First-principles data

Compound; System; Theory; Remark; Core-level Mo 3d5/2 binding energy (from the Fermi level, calibrated to one measured line) [eV]; Core-level Mo 3d5/2 binding-energy shift (relative to the substrate's own line) [eV]
O(2×1)/Mo(110) with threefold-hollow adsorption at θ_O = 0.5; "surface Mo atom (bonded to 2 O and 10 Mo, and to N of the adsorbate; 1.0 Å below the adsorbate-free surface's top heavy atom) beside intact adsorbed Hf(NEtMe)4, θ = 0.55 nm⁻²"; RPBE ΔSCF on r²SCAN+rVV10 geometries; "its lab check passed, but had no case like this; at best metastable, as a reacted form is lower"; 228.28; 0.39